First-principles data

formula & space group & functional & remark & ΔE$_{mix}$ vs. P2/m MgPbBr$_4$ and P2/m ZnPbBr$_4$ [meV atom⁻¹] \\
\hline
Pb$_2$ZnMgBr$_8$ & No. 12 & OFR2 & doubtful: it includes the strain energy of another functional's geometry & 0.593 \\